DFT results

compound & space group & functional & remark & top optical phonon [cm⁻¹] \\
\hline
monoclinic Ca$_{3}$RhSn$_{3}$ & C2/m & DFT-PBEsol & without LO-TO splitting & 205 \\
monoclinic Ca$_{3}$Sc$_{2}$HfAs$_{6}$ & C2/m & DFT-PBEsol & without LO-TO splitting & 243 \\
Pt2Ag3 & I4/mmm & SevenNet-0 (machine-learned potential) & without LO-TO splitting & 162 \\
tetragonal ZrTiPd & P4/mmm & PET-OMAD-S (machine-learned potential) & without LO-TO splitting & 273 \\
MnPtCuAl & F-43m & SevenNet-0 (machine-learned potential) & without LO-TO splitting & 226 \\
tetragonal Ta$_{2}$Pd$_{3}$ & I4/mmm & DFT-PBEsol & without LO-TO splitting & 202 \\
tetragonal Ag$_{2}$Cu$_{3}$ & P4/mmm & PET-OMAD-S (machine-learned potential) & without LO-TO splitting & 240 \\
monoclinic Hf$_{2}$SnS$_{4}$Se$_{2}$ & Cm & PET-MAD-S 1.6+D3(BJ) (machine-learned potential) & without LO-TO splitting & 324 \\
Au6Ag5Ge & C2/m & DFT-PBEsol & without LO-TO splitting & 166 \\
orthorhombic Zr$_{2}$PdSi$_{2}$ & Immm & SevenNet-0 (machine-learned potential) & without LO-TO splitting & 425 \\
orthorhombic VWGeSi$_{3}$ & Amm2 & MACE-MPA-0 (machine-learned potential) & without LO-TO splitting & 353 \\
Hf3ZnO & Cmcm & MACE-MPA-0 (machine-learned potential) & without LO-TO splitting & 333 \\
tetragonal PtPd$_{3}$Au$_{2}$ & P4/mmm & MACE-MPA-0 (machine-learned potential) & without LO-TO splitting & 175 \\
BeAg2SnS4 & I-4 & PET-MAD-S 1.6 (machine-learned potential) & without LO-TO splitting & 520 \\
monoclinic Au$_{6}$In$_{2}$Sn & C2/m & DFT-PBEsol & without LO-TO splitting & 148 \\
monoclinic Fe$_{2}$Co$_{2}$Al$_{7}$ & C2/m & DFT-PBEsol & without LO-TO splitting & 482 \\
tetragonal BaSc$_{2}$As$_{2}$ & I4/mmm & PET-OMat-S (machine-learned potential) & without LO-TO splitting & 276 \\
hexagonal SrPd$_{2}$In & P6$_{3}$/mmc & PET-OMat-S (machine-learned potential) & without LO-TO splitting & 171 \\
cubic Fe$_{3}$As & Pm-3m & DFT-PBEsol & without LO-TO splitting & 260 \\
tetragonal Ir$_{3}$Rh$_{5}$ & P4/mmm & DFT-PBEsol & without LO-TO splitting & 228 \\
In3PSb2 & P-3m1 & DFT-PBEsol & without LO-TO splitting & 178 \\
Ga3Al2As3Sb2 & Cm & DFT-PBEsol & without LO-TO splitting & 340 \\
tetragonal Fe$_{3}$Co$_{2}$Ni & P4mm & PET-OMat-S (machine-learned potential) & without LO-TO splitting & 298 \\
tetragonal Al$_{2}$GeTe & I-42d & DFT-PBEsol & without LO-TO splitting & 381 \\
Ni5Al & Pmmn & MEAM (force field) & doubtful: it relaxed to a cell whose proportions differ from the given one's by over 8%; without LO-TO splitting & 420 \\
rhombohedral MgAgCl$_{3}$ & R-3 & PET-MAD-S 1.6 (machine-learned potential) & without LO-TO splitting & 283 \\
Nb2WMo & Fm-3m & SevenNet-0 (machine-learned potential) & without LO-TO splitting & 163 \\
tetragonal LaBiO$_{2}$Te & I4mm & DFT-PBEsol & without LO-TO splitting & 410 \\
tetragonal FeCo$_{2}$Pt$_{5}$Ni$_{2}$ & P4/mmm & DFT (r2SCAN) & without LO-TO splitting & 260 \\
rhombohedral CsInBr$_{3}$ & R-3 & MACE-MPA-0 (machine-learned potential) & without LO-TO splitting & 146 \\
Na2ThAg2Se4 & C2/m & SevenNet-0 (machine-learned potential) & without LO-TO splitting & 168 \\
rhombohedral NbCo$_{2}$Ni & R-3m & DFT (r2SCAN) & doubtful; without LO-TO splitting & 292 \\